DFT results

With r2SCAN, we obtain for a single Al impurity atom in glassy SiOₓ with x = 1.5 (q = 0, ensemble mean over amorphous models, lowest-energy site in each) (remark: this method missed its lab check; the glass is a bond-switching model) a minimum interatomic distance to Al of 1.71 Å.

With r2SCAN, we obtain for an interstitial metal atom, Al, in a-SiN:H with hydrogen concentration of 20 at.% (q = 0, ensemble mean over amorphous models, lowest-energy site in each) (remark: this method missed its lab check; the glass is a bond-switching model; an electronic state is unsure; charge or spin leaves the guest in some cells; the guest binds to a flaw of the glass in some cells) a minimum interatomic distance to Al of 1.76 Å.

With PBEsol, we obtain for Al on Cu's site at the 1/2⟨110⟩ 60° dislocation in Cu (Fm-3m) (Burgers vector 1/2⟨110⟩, line along ⟨110⟩, glide plane (111), one defect per 7.6 Å of line) a distance between Al and its closest neighboring atom at the core of 2.46 Å, a Löwdin atomic charge of Al at the dislocation core of -1.26 e, a distance of the lowest-energy site from the dislocation core centre of 3.5 Å and an excess Voronoi volume of its most stable site in the clean dislocation core of 5.9 %.

Calculations on aluminum replacing silicon at the Frank partial dislocation bordering an inserted extra plane in silicon (Fd$\bar{3}$m) (Burgers vector 1/3⟨111⟩, line along ⟨110⟩, fault plane (111), core structure: 5/7 ring, with every atom fourfold, one defect per 15.4 Å of line) with r2SCAN yield a shortest interatomic distance to Al at the core in charge state -1 of 2.44 Å, a net atomic charge of Al at the dislocation core from Löwdin population analysis, charge state -1 of 0.06 e, a distance of the lowest-energy site from the dislocation core centre, charge state -1 of 2.9 Å and an excess Voronoi volume, in the undecorated dislocation core, of the lowest-energy site for defect charge -1 of 4.7 %.